Simulation summary

Formula  Symmetry  Theory  Result
FrGdSe₂  R3̄m  r2SCAN+rVV10  energy separation to the next valence band of the same spin 0.00 eV
K2NaVCl6  Fm-3m  r2SCAN+U+rVV10  energy separation to the next valence band of the same spin 0.01 eV
Sc₂CrTeO₈  Cmmm  r²SCAN  energy separation to the next valence band of the same spin 0.38 eV
Cs₃F₅  Fdd2  r²SCAN  energy separation to the next valence band of the same spin 0.00 eV
LaPtO₃  Pbcm  r²SCAN  energy separation to the next valence band of the same spin 0.00 eV
Tl2Ag(CO3)2  C2/m  r²SCAN  energy separation to the next valence band of the same spin 0.34 eV
Cu3O2(AsO4)  Cmc21  r²SCAN  energy separation to the next valence band of the same spin 0.06 eV
SrSnVF₆  P3̄1c  r2SCAN+U  energy separation to the next valence band of the same spin 0.00 eV; energy separation between the spin-up and spin-down valence-band maxima 2.33 eV
CrGeWO6  P42nm  r2SCAN+U  energy separation to the next valence band of the same spin 0.21 eV
Tl₂TcCl₂F₄  C2/m  r²SCAN  energy separation to the next valence band of the same spin 0.07 eV
Rb₂CrCl₅  P4/mmm  r2SCAN+U+rVV10  energy separation to the next valence band of the same spin 0.16 eV
CaRhRuO₆  P3̄1c  r²SCAN  energy separation to the next valence band of the same spin 0.07 eV
cobalt(II) pyroarsenate  P1̄  r2SCAN+U  energy separation to the next valence band of the same spin 0.04 eV
TlCa₂MnCl₈  P2/m  r2SCAN+U+rVV10  energy separation to the next valence band of the same spin 1.00 eV
LiYb₂OsO₆  P2₁/c  r²SCAN  energy separation to the next valence band of the same spin 0.05 eV
Na₃NiSc₂O₆  C2/m  r2SCAN+U  energy separation to the next valence band of the same spin 0.51 eV